Calculated properties

| Compound | Space group | Theory | Theoretical least direct gap [eV] | experiment |
|---|---|---|---|---|
| magnesium chloride (MgCl2) | P42/mnm | hybrid DFT (HSE06) | 6.08 | MgCl2 (R-3m): band gap 9.2 eV |
| pyrochlore-type tungsten trioxide | - | hybrid DFT (HSE06) | 4.29 | WO3 (P21/c): smallest direct gap 3.5 eV (direct optical gap, photoelectrochemical) |